Simulation summary

At the DFT (r2SCAN) level, orthorhombic Ti2TaVSi4 (Pmmm, orthorhombic) (uniaxial strain ε = -1.5% along [010]) shows a N(E) within ~0.2 eV of E_F of 0.500 states/eV per atom, a strain-induced change in total energy of 1.512 meV atom⁻¹ and a uniaxial stress (+ tensile, − compressive) of -2.224 GPa.

According to DFT (r2SCAN), rhombohedral MoCr3Si4 (R3, rhombohedral) has a N(E) within ~0.2 eV of E_F of 0.884 states/eV per atom.

According to DFT-PBE, tetragonal LaTiO2S (P4/mmm, tetragonal) (P = 8 GPa) has a N(E) within ~0.2 eV of E_F of 0.364 states/eV per atom.

At the PBE+rVV10L level, 2H-TaS2 (P63/mmc) (at 1.5 GPa) shows a N(E) within ~0.2 eV of E_F of 0.748 states/eV per atom.